Computed values

We ran r²SCAN on the (001) surface of Ni2B (space group Pnma) (12.5 Å film) and found that its mean distance to the nearest neighbour is 2.044 Å, its distance between the film's outermost nuclei is 11.18 Å and its shortest distance between two atoms is 1.988 Å. We ran HSE06 on neutral Si on the Ge site (site 4 of 7) in C<sub>3</sub>Ge<sub>7</sub>Si<sub>2</sub> (space group Cm, monoclinic) (36-atom simulation cell) and found that its density of states within about 0.4 eV of the Fermi level is 0.022 states/eV per atom. When a S-on-O substitution (site 4 of 4) in MgMn<sub>4</sub>O<sub>8</sub> (space group C2, monoclinic) (1 out of 16) is calculated with PBEsol, the lattice constant a is 10.23 Å, the lattice constant b is 5.556 Å, the lattice constant c is 6.436 Å, the mean distance from the doped site to its 4 nearest neighbours is 2.414 Å and the change in volume per atom is 9.707 %. We ran r²SCAN on a C-on-S substitution in platinous sulfide (PtS) (space group P4<sub>2</sub>/mmc, tetragonal) (1 out of 16) and found that its calculated widest gap near the Fermi level is 0.319 eV and its calculated gap between filled and empty levels is 0.000 eV. Experimentally, undoped PtS (P42/mmc) has an optical gap of 0.8 eV (300 K, direct). When a neutral Sn vacancy in Cd3SnTe4 (space group I-42m) (32-atom cell) is calculated with vdW-DF2 (remark: doubtful), the net spin moment of the cell is 0.000 μB. When a neutral O vacancy (site 2 of 2) in Ba5LaO6 (space group C2/m) (36-atom cell, from the pure elements) is calculated with r²SCAN, the formation energy is 6.7 eV. When a (0 0 1)-oriented surface of Ag<sub>4</sub>BaSb<sub>2</sub> (space group P4<sub>2</sub>/mnm, tetragonal) (thickness t = 11.2 Å) is calculated with vdW-DF2, the work function is 3.8 eV. When the (100) surface of SrHg2In2 (space group I4/mmm) (9.1 Å film) is calculated with SCAN+rVV10, the work function is 3.8 eV. When Au<sub>5</sub>Cu<sub>3</sub>Sn<sub>8</sub> (space group P-3m1, trigonal) is calculated with r²SCAN, the lattice constant a is 4.280 Å and the lattice constant c is 21.43 Å. When a Sn-on-In substitution (site 2 of 2) in AuIn<sub>3</sub>Ti<sub>4</sub> (space group P4/mmm, tetragonal) (1 out of 12) is calculated with PBEsol, the substitution energy is -0.2 eV. We ran OFR2 on an In-on-Sn substitution (site 1 of 2) in CGe<sub>6</sub>Si<sub>5</sub>Sn<sub>2</sub> (space group P1, triclinic) (1 out of 6) and found that its calculated widest gap near the Fermi level is 0.472 eV and its calculated gap between filled and empty levels is 0.000 eV. When a (1 0 0)-oriented surface of Au<sub>2</sub>PbY<sub>2</sub> (space group P4<sub>2</sub>/mnm, tetragonal) (thickness t = 15.9 Å) is calculated with r²SCAN, the calculated band gap is 0.0 eV. When Cd2SiGeP3As (space group P1) is calculated with r²SCAN, the bulk modulus is 75 GPa. We ran SOGGA on Ag substituting for V in V (space group Im-3m) (1 in 54) (remark: doubtful: it includes the strain energy of another functional's geometry) and found that its substitution energy is 0.5 eV. We ran HISS on a (1 0 0)-oriented surface of Co<sub>2</sub>Y<sub>2</sub>Zn (space group Immm, orthorhombic) (thickness t = 6.1 Å) and found that its calculated band gap is 0.0 eV. We ran r²SCAN+D3(BJ) on 1T-NbTe2 (space group P-3m1) and found that its density of states within about 0.4 eV of the Fermi level is 0.558 states/eV per atom. When AlSe<sub>8</sub>W<sub>4</sub> (space group F-43m, cubic) is calculated with MGGAC, the calculated band gap is 0.0 eV. We ran DSH on Cd<sub>3</sub>MgSe<sub>3</sub>Te (space group R3m, rhombohedral) and found that its calculated band gap is 2.1 eV. When Ta5V4Mo (space group Cm) is calculated with PBEsol, the density of states within about 0.4 eV of the Fermi level is 1.354 states/eV per atom and the energy of mixing from V9Mo and Ta9Mo in the C2/m structure is 25.25 meV/atom. When a (1 0 0)-oriented surface of Al<sub>2</sub>AuBaGe (space group I4mm, tetragonal) (thickness t = 6.6 Å) is calculated with r²SCAN, the surface energy is 0.9 J/m2. When the (100) surface of MnNiCu2 (space group I-4m2) (7.2 Å film) is calculated with HSE06, the work function is 4.1 eV. We ran HSE06 on a Zn-on-Al substitution (next to 10 Al) in Al<sub>11</sub>LaMn (space group P-1, triclinic) (1 out of 22) and found that its density of states within about 0.4 eV of the Fermi level is 0.355 states/eV per atom. We ran PBEsol+U on Pt substituting for Zn in ZnO (space group F-43m) (1 in 16) and found that its largest spin moment on one atom is 1.068 μB. When a neutral S monovacancy in Cd<sub>4</sub>SSe<sub>3</sub> (space group C2/m, monoclinic) (32-atom simulation cell) is calculated with HSE06, the density of states within about 0.4 eV of the Fermi level is 0.102 states/eV per atom.